{"formula": "LiSO3F", "sg": "C2/m", "case": "sheet, 2 layers", "xc": "DFT-LDA", "valence band maximum below the vacuum level [eV]": 8.38}
{"formula": "Mg2SrI6", "case": "Cl incorporated on the I sublattice (next to 2 Mg and 1 Sr) in a sheet, 1/18 substitution", "xc": "DFT (PBEsol)", "valence band maximum below the vacuum level [eV]": 6.46}
{"formula": "Mg2Zn3SSe4", "sg": "Cm", "case": "(010) surface, 4.0 Å film", "xc": "HSEsol", "valence band maximum below the vacuum level [eV]": 6.79}
{"formula": "MgCaSrAsSb(110)", "sg": "Cmc21", "case": "thickness t = 8.7 Å", "xc": "DFT (r2SCAN)", "valence band maximum below the vacuum level [eV]": 3.16}
{"formula": "PtSn3S8", "sg": "P2/m", "case": "two-dimensional structure, 1L", "xc": "HSE06+D3", "valence band maximum below the vacuum level [eV]": 7.06}
{"formula": "Hf2VSnS8", "sg": "P2/m", "case": "sheet, 1 layer", "xc": "DFT (r2SCAN)", "valence band maximum below the vacuum level [eV]": 6.56}
{"formula": "Zr2Se3Te", "sg": "Cc", "case": "two-dimensional structure, 1L", "xc": "r2SCAN+D3(BJ)", "valence band maximum below the vacuum level [eV]": 5.52}
{"formula": "Y2MgF8(001)", "sg": "C2/m", "case": "thickness t = 12.9 Å", "xc": "DFT (PBEsol)", "valence band maximum below the vacuum level [eV]": 7.95}